Relaxed structures from a DFT study of interstitial Si in MoSi2 (I4/mmm)

They can include metastable forms and reference structures, such as a clean host or a free molecule. Learned potentials proposed many of the starting structures, and made any amorphous part.

A periodic cell (Mo100Si201), relaxed in r2SCAN:
301
Lattice="0 0 15.6363 0 -16.0089 0 16.0089 0 0" pbc="T T T"
Mo 9.605 -12.803 -0.001
Mo 9.605 -3.206 -0.001
Mo 3.215 0 0.031
Mo 6.405 0 0.002
Mo 9.605 0 0.001
Mo 12.805 0 0.002
Mo 15.995 0 0.031
Si 1.601 -13.94 1.238
Si 1.601 -2.069 1.239
Si 8.017 -14.397 1.283
Si 11.193 -14.397 1.282
Si 4.858 -14.344 1.257
Si 14.352 -14.343 1.257
Si 4.825 -11.176 1.284
Si 8.013 -11.195 1.284
Si 11.197 -11.195 1.284
Si 14.385 -11.176 1.284
Si 1.601 -11.14 1.284
Si 1.601 -8.004 1.285
Si 4.812 -8.004 1.285
Si 8.011 -8.004 1.286
Si 11.199 -8.004 1.286
Si 14.398 -8.004 1.285
Si 1.601 -4.869 1.284
Si 4.825 -4.833 1.284
Si 8.013 -4.814 1.284
Si 11.197 -4.814 1.284
Si 14.385 -4.832 1.284
Si 4.858 -1.665 1.257
Si 14.352 -1.665 1.257
Si 8.017 -1.611 1.282
Si 11.193 -1.611 1.282
Si 1.6 0 1.954
Si 6.433 -12.784 2.626
Si 9.605 -12.797 2.624
Si 12.777 -12.784 2.626
Si 3.212 -9.592 2.627
Si 6.415 -9.596 2.625
Si 9.605 -9.598 2.623
Si 12.796 -9.596 2.625
Si 15.998 -9.592 2.627
Si 3.212 -6.417 2.627
Si 6.415 -6.412 2.625
Si 9.605 -6.41 2.623
Si 12.796 -6.412 2.625
Si 15.998 -6.417 2.627
Si 6.433 -3.224 2.626
Si 9.605 -3.211 2.624
Si 12.777 -3.224 2.626
Si 6.469 0 2.625
Si 9.605 0 2.624
Si 12.741 0 2.625
Si 3.266 -12.752 2.652
Si 15.944 -12.751 2.652
Si 3.266 -3.257 2.652
Si 15.944 -3.257 2.652
Si 3.669 0 2.671
Si 15.54 0 2.67
Mo 1.601 -14.395 3.878
Mo 4.843 -14.373 3.933
Mo 8.009 -14.402 3.913
Mo 11.201 -14.402 3.913
Mo 14.367 -14.373 3.933
Mo 1.601 -11.204 3.907
Mo 4.814 -11.196 3.914
Mo 8.01 -11.199 3.912
Mo 11.2 -11.198 3.912
Mo 14.396 -11.196 3.914
Mo 1.601 -8.004 3.908
Mo 4.807 -8.004 3.911
Mo 8.007 -8.004 3.912
Mo 11.203 -8.004 3.912
Mo 14.403 -8.004 3.911
Mo 1.601 -4.804 3.907
Mo 4.815 -4.812 3.914
Mo 8.01 -4.81 3.912
Mo 11.2 -4.81 3.912
Mo 14.396 -4.812 3.914
Mo 1.601 -1.613 3.878
Mo 4.844 -1.636 3.933
Mo 8.009 -1.606 3.913
Mo 11.201 -1.606 3.913
Mo 14.367 -1.636 3.933
Si 3.207 -12.797 5.207
Si 6.436 -12.779 5.216
Si 9.605 -12.797 5.204
Si 12.774 -12.778 5.216
Si 16.003 -12.797 5.207
Si 3.205 -9.6 5.2
Si 6.412 -9.597 5.204
Si 9.605 -9.599 5.202
Si 12.798 -9.597 5.204
Si 16.005 -9.6 5.2
Si 3.205 -6.409 5.2
Si 6.412 -6.412 5.204
Si 9.605 -6.409 5.202
Si 12.798 -6.412 5.204
Si 16.005 -6.409 5.2
Si 3.207 -3.212 5.207
Si 6.436 -3.23 5.216
Si 9.605 -3.212 5.204
Si 12.774 -3.23 5.216
Si 16.003 -3.212 5.207
Si 3.212 0 5.204
Si 6.437 0 5.218
Si 9.605 0 5.203
Si 12.774 0 5.218
Si 15.998 0 5.204
Si 1.601 -14.402 6.533
Si 4.815 -14.401 6.543
Si 8.011 -14.404 6.541
Si 11.199 -14.403 6.541
Si 14.395 -14.401 6.543
Si 1.601 -11.199 6.533
Si 4.806 -11.201 6.537
Si 8.011 -11.197 6.54
Si 11.199 -11.197 6.54
Si 14.403 -11.201 6.537
Si 1.601 -8.004 6.532
Si 4.805 -8.004 6.534
Si 8.007 -8.004 6.537
Si 11.203 -8.004 6.537
Si 14.405 -8.004 6.534
Si 1.601 -4.81 6.533
Si 4.807 -4.808 6.537
Si 8.011 -4.812 6.54
Si 11.199 -4.812 6.54
Si 14.404 -4.808 6.537
Si 1.601 -1.607 6.533
Si 4.815 -1.608 6.543
Si 8.011 -1.605 6.541
Si 11.199 -1.605 6.541
Si 14.395 -1.608 6.543
Mo 0 -12.808 7.816
Mo 3.201 -12.808 7.816
Mo 6.407 -12.804 7.823
Mo 9.605 -12.805 7.822
Mo 12.803 -12.804 7.823
Mo -0.001 -9.605 7.817
Mo 3.202 -9.605 7.817
Mo 6.405 -9.604 7.82
Mo 9.605 -9.603 7.822
Mo 12.805 -9.604 7.82
Mo -0.001 -6.403 7.817
Mo 3.202 -6.403 7.817
Mo 6.405 -6.405 7.82
Mo 9.605 -6.405 7.822
Mo 12.805 -6.405 7.82
Mo 0 -3.2 7.816
Mo 3.201 -3.2 7.816
Mo 6.407 -3.204 7.823
Mo 9.605 -3.204 7.822
Mo 12.803 -3.204 7.823
Mo 0 0 7.808
Mo 3.201 0 7.808
Mo 6.405 0 7.822
Mo 9.605 0 7.822
Mo 12.805 0 7.822
Si 1.601 -14.407 9.107
Si 4.805 -14.407 9.108
Si 8.007 -14.406 9.111
Si 11.203 -14.406 9.111
Si 14.405 -14.407 9.108
Si 1.601 -11.204 9.104
Si 4.804 -11.204 9.106
Si 8.006 -11.203 9.109
Si 11.204 -11.203 9.109
Si 14.406 -11.204 9.106
Si 1.601 -8.004 9.104
Si 4.804 -8.004 9.105
Si 8.005 -8.004 9.108
Si 11.205 -8.004 9.108
Si 14.406 -8.004 9.105
Si 1.601 -4.805 9.104
Si 4.804 -4.805 9.106
Si 8.006 -4.805 9.109
Si 11.204 -4.805 9.109
Si 14.406 -4.805 9.106
Si 1.601 -1.602 9.107
Si 4.805 -1.602 9.108
Si 8.007 -1.602 9.111
Si 11.203 -1.602 9.111
Si 14.405 -1.602 9.108
Si -0.002 -12.804 10.437
Si 3.203 -12.804 10.437
Si 6.406 -12.805 10.44
Si 9.605 -12.805 10.441
Si 12.804 -12.805 10.44
Si 3.203 -9.603 10.435
Si 6.406 -9.604 10.436
Si 9.605 -9.604 10.438
Si 12.804 -9.604 10.436
Si 16.007 -9.603 10.435
Si 3.203 -6.406 10.435
Si 6.406 -6.405 10.436
Si 9.605 -6.404 10.438
Si 12.804 -6.405 10.436
Si 16.007 -6.406 10.435
Si -0.002 -3.204 10.437
Si 3.203 -3.204 10.437
Si 6.406 -3.204 10.44
Si 9.605 -3.203 10.441
Si 12.804 -3.204 10.44
Si -0.001 0 10.438
Si 3.203 0 10.438
Si 6.405 0 10.442
Si 9.605 0 10.442
Si 12.805 0 10.442
Mo 1.601 -14.408 11.737
Mo 4.801 -14.408 11.73
Mo 8.004 -14.408 11.729
Mo 11.206 -14.408 11.729
Mo 14.409 -14.408 11.73
Mo 1.601 -11.204 11.724
Mo 4.805 -11.202 11.722
Mo 8.006 -11.204 11.726
Mo 11.204 -11.204 11.726
Mo 14.405 -11.202 11.722
Mo 1.601 -8.004 11.724
Mo 4.805 -8.004 11.723
Mo 8.006 -8.004 11.724
Mo 11.204 -8.004 11.724
Mo 14.405 -8.004 11.723
Mo 1.601 -4.805 11.724
Mo 4.805 -4.806 11.722
Mo 8.006 -4.804 11.726
Mo 11.204 -4.804 11.726
Mo 14.405 -4.806 11.722
Mo 1.601 -1.601 11.737
Mo 4.801 -1.6 11.73
Mo 8.004 -1.601 11.729
Mo 11.206 -1.601 11.729
Mo 14.409 -1.6 11.73
Si 3.209 -12.794 13.002
Si 6.409 -12.803 13.009
Si 9.605 -12.805 13.012
Si 12.801 -12.803 13.009
Si 16.001 -12.794 13.002
Si 3.206 -9.598 13.005
Si 6.412 -9.598 13.006
Si 9.605 -9.602 13.009
Si 12.798 -9.598 13.006
Si 16.004 -9.598 13.005
Si 3.206 -6.411 13.005
Si 6.412 -6.41 13.006
Si 9.605 -6.406 13.009
Si 12.798 -6.41 13.006
Si 16.004 -6.411 13.005
Si 3.209 -3.215 13.002
Si 6.409 -3.206 13.009
Si 9.605 -3.204 13.012
Si 12.801 -3.206 13.009
Si 16.001 -3.215 13.002
Si 3.207 0 13.013
Si 6.41 0 13.012
Si 9.605 0 13.014
Si 12.8 0 13.012
Si 16.003 0 13.013
Si 1.601 -14.397 14.341
Si 4.813 -14.403 14.338
Si 8.009 -14.405 14.345
Si 11.201 -14.405 14.345
Si 14.397 -14.403 14.338
Si 1.601 -11.173 14.327
Si 4.831 -11.174 14.33
Si 8.012 -11.197 14.341
Si 11.197 -11.197 14.341
Si 14.379 -11.174 14.33
Si 1.601 -8.004 14.343
Si 4.812 -8.004 14.342
Si 8.01 -8.004 14.343
Si 11.2 -8.004 14.343
Si 14.398 -8.004 14.342
Si 1.601 -4.836 14.327
Si 4.831 -4.835 14.33
Si 8.013 -4.812 14.341
Si 11.198 -4.811 14.341
Si 14.379 -4.835 14.33
Si 1.6 -1.611 14.341
Si 4.812 -1.606 14.338
Si 8.01 -1.604 14.345
Si 11.201 -1.604 14.345
Si 14.398 -1.606 14.338
Mo 3.237 -12.766 15.612
Mo 6.413 -12.795 15.632
Mo 12.797 -12.795 15.632
Mo 15.973 -12.766 15.612
Mo 3.207 -9.6 15.633
Mo 6.411 -9.599 15.633
Mo 9.605 -9.602 15.634
Mo 12.799 -9.599 15.633
Mo 16.003 -9.6 15.633
Mo 3.207 -6.408 15.633
Mo 6.411 -6.41 15.633
Mo 9.605 -6.406 15.634
Mo 12.799 -6.409 15.633
Mo 16.003 -6.408 15.633
Mo 3.237 -3.243 15.612
Mo 6.413 -3.214 15.631
Mo 12.797 -3.214 15.631
Mo 15.973 -3.243 15.612

A periodic cell (Mo100Si201), relaxed in r2SCAN:
301
Lattice="0 0 15.6363 0 -16.0089 0 16.0089 0 0" pbc="T T T"
Mo 0.005 -12.82 0.032
Mo 0.005 -9.592 0.032
Mo 0.005 -6.401 0.003
Mo 0.005 -3.201 0.002
Mo 3.211 -3.201 -0.001
Mo 12.807 -3.201 -0.001
Mo 0.005 -0.002 0.003
Si 2.074 -11.206 1.24
Si 13.944 -11.206 1.24
Si 1.67 -14.463 1.258
Si 14.348 -14.463 1.258
Si 4.837 -14.43 1.284
Si 8.009 -14.417 1.286
Si 11.181 -14.43 1.284
Si 4.874 -11.206 1.285
Si 8.009 -11.206 1.286
Si 11.145 -11.206 1.285
Si 4.837 -7.981 1.284
Si 8.009 -7.994 1.286
Si 11.181 -7.981 1.284
Si 1.67 -7.948 1.258
Si 14.348 -7.948 1.258
Si 1.616 -4.789 1.283
Si 4.819 -4.793 1.285
Si 8.009 -4.796 1.287
Si 11.2 -4.793 1.285
Si 14.402 -4.789 1.283
Si 1.616 -1.614 1.283
Si 4.819 -1.609 1.285
Si 8.009 -1.607 1.287
Si 11.2 -1.609 1.285
Si 14.402 -1.614 1.283
Si 0.005 -11.206 1.955
Si 6.421 -12.817 2.628
Si 9.597 -12.817 2.627
Si 6.421 -9.595 2.628
Si 9.597 -9.595 2.627
Si 3.229 -6.373 2.626
Si 6.417 -6.392 2.626
Si 9.601 -6.392 2.626
Si 12.789 -6.373 2.626
Si 0.005 -6.337 2.626
Si 0.005 -3.201 2.625
Si 3.216 -3.201 2.625
Si 6.415 -3.201 2.624
Si 9.603 -3.201 2.624
Si 12.802 -3.201 2.625
Si 0.005 -0.066 2.626
Si 3.229 -0.03 2.626
Si 6.417 -0.011 2.626
Si 9.601 -0.011 2.626
Si 12.789 -0.03 2.626
Si 0.005 -13.275 2.671
Si 3.262 -12.871 2.653
Si 12.756 -12.871 2.653
Si 3.262 -9.54 2.653
Si 12.756 -9.54 2.653
Si 0.005 -9.137 2.671
Mo 1.641 -14.449 3.934
Mo 4.817 -14.42 3.915
Mo 8.009 -14.412 3.911
Mo 11.201 -14.42 3.915
Mo 14.377 -14.449 3.934
Mo 1.619 -11.206 3.879
Mo 4.809 -11.206 3.908
Mo 8.009 -11.206 3.909
Mo 11.209 -11.206 3.908
Mo 14.4 -11.206 3.879
Mo 1.641 -7.963 3.934
Mo 4.817 -7.992 3.915
Mo 8.009 -8 3.911
Mo 11.201 -7.992 3.915
Mo 14.377 -7.963 3.934
Mo 1.611 -4.797 3.913
Mo 4.815 -4.796 3.913
Mo 8.009 -4.799 3.912
Mo 11.203 -4.796 3.913
Mo 14.407 -4.797 3.913
Mo 1.611 -1.605 3.913
Mo 4.815 -1.607 3.913
Mo 8.009 -1.603 3.912
Mo 11.203 -1.607 3.913
Mo 14.407 -1.605 3.913
Si 0.005 -12.817 5.205
Si 3.217 -12.812 5.208
Si 6.414 -12.81 5.201
Si 9.605 -12.81 5.201
Si 12.802 -12.812 5.208
Si 0.005 -9.594 5.205
Si 3.217 -9.6 5.208
Si 6.414 -9.602 5.201
Si 9.605 -9.602 5.201
Si 12.802 -9.6 5.208
Si 0.005 -6.37 5.219
Si 3.235 -6.371 5.217
Si 6.417 -6.394 5.205
Si 9.602 -6.394 5.205
Si 12.783 -6.371 5.217
Si 0.005 -3.201 5.203
Si 3.216 -3.201 5.205
Si 6.414 -3.201 5.203
Si 9.604 -3.201 5.203
Si 12.802 -3.201 5.205
Si 0.005 -0.033 5.219
Si 3.235 -0.032 5.217
Si 6.417 -0.009 5.205
Si 9.602 -0.009 5.205
Si 12.783 -0.032 5.217
Si 1.613 -14.421 6.544
Si 4.813 -14.412 6.538
Si 8.009 -14.41 6.535
Si 11.205 -14.412 6.538
Si 14.405 -14.421 6.544
Si 1.611 -11.206 6.534
Si 4.814 -11.206 6.534
Si 8.009 -11.206 6.533
Si 11.204 -11.206 6.534
Si 14.407 -11.206 6.533
Si 1.613 -7.991 6.544
Si 4.813 -8 6.538
Si 8.009 -8.002 6.535
Si 11.205 -8 6.538
Si 14.405 -7.991 6.544
Si 1.61 -4.795 6.541
Si 4.816 -4.796 6.541
Si 8.009 -4.799 6.537
Si 11.202 -4.796 6.541
Si 14.408 -4.795 6.541
Si 1.61 -1.608 6.541
Si 4.816 -1.607 6.541
Si 8.009 -1.603 6.537
Si 11.202 -1.607 6.541
Si 14.408 -1.608 6.541
Mo 0.005 -12.806 7.809
Mo 3.205 -12.806 7.816
Mo 6.408 -12.807 7.818
Mo 9.61 -12.807 7.818
Mo 12.813 -12.806 7.816
Mo 0.005 -9.605 7.809
Mo 3.205 -9.605 7.816
Mo 6.408 -9.605 7.818
Mo 9.61 -9.605 7.818
Mo 12.813 -9.605 7.816
Mo 0.005 -6.401 7.823
Mo 3.209 -6.4 7.824
Mo 6.41 -6.402 7.821
Mo 9.608 -6.402 7.821
Mo 12.809 -6.4 7.824
Mo 0.005 -3.201 7.822
Mo 3.209 -3.201 7.823
Mo 6.41 -3.201 7.822
Mo 9.608 -3.201 7.822
Mo 12.809 -3.201 7.823
Mo 0.005 -0.002 7.823
Mo 3.209 -0.003 7.824
Mo 6.41 -0.001 7.821
Mo 9.608 -0.001 7.821
Mo 12.809 -0.003 7.824
Si 1.607 -14.41 9.109
Si 4.81 -14.41 9.106
Si 8.009 -14.409 9.106
Si 11.208 -14.41 9.106
Si 14.411 -14.41 9.109
Si 1.607 -11.206 9.108
Si 4.81 -11.206 9.104
Si 8.009 -11.206 9.104
Si 11.209 -11.206 9.104
Si 14.412 -11.206 9.108
Si 1.607 -8.001 9.109
Si 4.81 -8.002 9.106
Si 8.009 -8.002 9.106
Si 11.208 -8.002 9.106
Si 14.411 -8.001 9.109
Si 1.607 -4.8 9.111
Si 4.81 -4.801 9.11
Si 8.009 -4.801 9.108
Si 11.208 -4.801 9.11
Si 14.411 -4.8 9.111
Si 1.607 -1.603 9.111
Si 4.81 -1.602 9.11
Si 8.009 -1.601 9.108
Si 11.208 -1.602 9.11
Si 14.411 -1.603 9.111
Si 0.005 -12.808 10.439
Si 3.209 -12.808 10.438
Si 6.411 -12.808 10.436
Si 9.608 -12.808 10.436
Si 12.809 -12.808 10.438
Si 0.005 -9.604 10.439
Si 3.209 -9.604 10.438
Si 6.411 -9.603 10.436
Si 9.608 -9.603 10.436
Si 12.809 -9.604 10.438
Si 0.005 -6.401 10.442
Si 3.208 -6.401 10.441
Si 6.41 -6.4 10.437
Si 9.608 -6.4 10.437
Si 12.81 -6.401 10.441
Si 0.005 -3.201 10.443
Si 3.208 -3.201 10.441
Si 6.409 -3.201 10.439
Si 9.609 -3.201 10.439
Si 12.81 -3.201 10.441
Si 0.005 -0.002 10.442
Si 3.208 -0.002 10.441
Si 6.41 -0.002 10.437
Si 9.608 -0.002 10.437
Si 12.81 -0.002 10.441
Mo 1.605 -14.406 11.731
Mo 4.811 -14.41 11.723
Mo 8.009 -14.41 11.724
Mo 11.207 -14.41 11.723
Mo 14.413 -14.406 11.731
Mo 1.605 -11.206 11.738
Mo 4.809 -11.206 11.724
Mo 8.009 -11.206 11.725
Mo 11.209 -11.206 11.724
Mo 14.413 -11.206 11.738
Mo 1.605 -8.005 11.731
Mo 4.811 -8.001 11.723
Mo 8.009 -8.002 11.724
Mo 11.207 -8.001 11.723
Mo 14.413 -8.005 11.731
Mo 1.606 -4.802 11.729
Mo 4.809 -4.801 11.726
Mo 8.009 -4.8 11.725
Mo 11.209 -4.801 11.726
Mo 14.412 -4.802 11.729
Mo 1.606 -1.6 11.729
Mo 4.809 -1.602 11.726
Mo 8.009 -1.603 11.725
Mo 11.209 -1.602 11.726
Mo 14.412 -1.6 11.729
Si 0.005 -12.813 13.013
Si 3.219 -12.814 13.003
Si 6.415 -12.811 13.006
Si 9.603 -12.811 13.006
Si 12.799 -12.814 13.003
Si 0.005 -9.599 13.013
Si 3.219 -9.598 13.003
Si 6.415 -9.601 13.006
Si 9.603 -9.601 13.006
Si 12.799 -9.598 13.003
Si 0.005 -6.396 13.013
Si 3.211 -6.398 13.009
Si 6.415 -6.394 13.006
Si 9.603 -6.394 13.006
Si 12.807 -6.398 13.009
Si 0.005 -3.201 13.014
Si 3.209 -3.201 13.012
Si 6.411 -3.201 13.009
Si 9.607 -3.201 13.009
Si 12.809 -3.201 13.012
Si 0.005 -0.007 13.013
Si 3.211 -0.005 13.009
Si 6.415 -0.009 13.006
Si 9.603 -0.009 13.006
Si 12.807 -0.005 13.009
Si 1.611 -14.418 14.339
Si 4.84 -14.436 14.33
Si 8.009 -14.418 14.342
Si 11.178 -14.436 14.33
Si 14.407 -14.418 14.339
Si 1.616 -11.206 14.342
Si 4.841 -11.206 14.328
Si 8.009 -11.206 14.344
Si 11.178 -11.206 14.328
Si 14.402 -11.206 14.342
Si 1.611 -7.994 14.339
Si 4.84 -7.976 14.33
Si 8.009 -7.994 14.342
Si 11.178 -7.976 14.33
Si 14.407 -7.994 14.339
Si 1.609 -4.797 14.346
Si 4.816 -4.794 14.342
Si 8.009 -4.796 14.344
Si 11.202 -4.794 14.342
Si 14.409 -4.797 14.346
Si 1.609 -1.606 14.346
Si 4.816 -1.609 14.342
Si 8.009 -1.606 14.344
Si 11.202 -1.609 14.342
Si 14.409 -1.606 14.346
Mo 3.248 -12.842 15.613
Mo 6.413 -12.812 15.634
Mo 9.605 -12.812 15.634
Mo 12.771 -12.842 15.613
Mo 3.248 -9.569 15.613
Mo 6.413 -9.6 15.634
Mo 9.605 -9.6 15.634
Mo 12.771 -9.569 15.613
Mo 3.219 -6.393 15.632
Mo 6.414 -6.396 15.634
Mo 9.604 -6.396 15.634
Mo 12.8 -6.393 15.632
Mo 6.411 -3.201 15.635
Mo 9.607 -3.201 15.635
Mo 3.219 -0.009 15.632
Mo 6.414 -0.007 15.634
Mo 9.604 -0.007 15.634
Mo 12.8 -0.009 15.632
